With PET-MAD-S 1.6 (machine-learned potential), we obtain for orthorhombic Hf3GeN [Cmcm, No. 63] (-1.6% biaxial strain parallel to (100)) a volume of 16 Å³/atom.

Calculations on tetragonal Hf5Fe4Ga [P4/mmm, No. 123] with LDA yield a volume of 15 Å³/atom.

Calculations on hexagonal OsO2F4 [P61, No. 169] (+0.5% biaxial strain parallel to (0001)) with HSE06+D3(BJ) yield a volume of 15 Å³/atom.

Calculations on W3NbS2Se4Te2 [P3m1] with rev-vdW-DF2 yield a volume of 21 Å³/atom.

With GGA-PBEsol, we obtain for orthorhombic Au2In3Sb2 [Fmm2, No. 42] a volume of 23 Å³/atom.

With vdW-DF2, we obtain for CSe2 [P42/mnm] (at 3 GPa) a volume of 26 Å³/atom.

Calculations on InGa3N3Sb [Cm] (-2.4% biaxial strain in the (001) plane) with GGA-PBEsol yield a volume of 18 Å³/atom.

With PET-OMat-S+D3(BJ) (machine-learned potential), we obtain for orthorhombic AgAuS [Ima2, No. 46] (50% unlike-species pairs, P1 ordering) a volume of 22 Å³/atom.